Computed values

a-Si3N4 with 4.3 NH2/nm² and 4.3 NH/nm², tetrakis(dimethylamido)hafnium adsorbed on a full inhibitor layer of 1,2,4-triazole (bound by triazole + NH2* → C2H2N3* + NH3; 3.4 per nm²), less one molecule per cell,, 1.16 nm² periodic slab model | r²SCAN+rVV10 (remark: one patch of a glass that a learned potential made; the slab has a lower form) | shortest hafnium–nitrogen distance, from the molecule to an inhibitor: 2.46 Å | vertical distance of the precursor's Hf above the undisturbed layer's highest heavy atom: 0.6 Å | Bader charge of the adsorbate: -0.03 e